At the PBEsol level, rhombohedral AlB₆Ga₂ in R3̄m shows an enthalpy of formation of 0.21 eV/atom.

At the WC level, Sc2BN3 in C2/m (remark: doubtful: it includes the strain energy of another functional's geometry) shows an enthalpy of formation of -1.39 eV/atom.

According to r2SCAN+rVV10, SnWSe2Te2 in P3m1 has an enthalpy of formation of -0.12 eV/atom.

At the rMS-RPBEl level, ZrPtPdIn in F-43m shows an enthalpy of formation of -0.83 eV/atom.